Simulation summary

| Formula | Space group | System | Theory | Mean density of states in a window of roughly ±0.2 eV centred on E_F [states/eV per atom] | Average v_F [10⁵ m/s] | Spin polarization around the Fermi energy [%] | Maximum site-projected spin moment [Bohr magnetons] | lab value |
|---|---|---|---|---|---|---|---|---|
| MnV | P-6m2 | - | r2SCAN | 1.226 | 3.220 | -8.44 | 2.734 | - |
| CoFe | Cmmm | +0.5% uniaxial strain along [001] | vdW-DF | 0.858 | 3.581 | -66.21 | 2.565 | unstrained CoFe (Pm-3m): ordered moment = 2.8 μB (for Fe, ordered alloy, approximate, neutron diffraction and magnetization) |